Simulation summary

monoclinic IrPt₃Si₄ [#6], biaxially strained by +1.5% in the (001) plane by GGA-PBE => longest distance from Pt to its first shell of neighbours 2.959 Å, strain normal to the (001) plane -1.303 %
tetragonal Ca₂O₆SnZr [#123] by GGA-PBE (remark: doubtful) => hole mass (harmonic mean over directions) 1.438 m_e
trigonal ordered Hg₀.₂₅Cd₀.₇₅S₀.₅Te₀.₅ [#156] by Stillinger-Weber (force field) => volume 29 Å³/atom
ScIn3N4 [Cm], +1.6% biaxial strain in the (001) plane by PET-OMat-S+D3(BJ) (machine-learned potential) => volume 16 Å³/atom
trigonal HfS₆SnZr [#156], biaxially strained by +1.5% in the (0001) plane by HSE06@PBE => theoretical band gap 1.8 eV
tetragonal N₂OZr₂ [#139] by GGA-PBEsol => elastic Debye temperature 388.6 K
Ru2GeSi [P21], +1.5% biaxial strain in the (001) plane by PET-OMat-S (machine-learned potential) => volume 14 Å³/atom
monoclinic O₄Ru [#15], uniaxial strain ∥ [001]: -1.6% by PET-OMAD-S+D3(BJ) (machine-learned potential) => volume 15 Å³/atom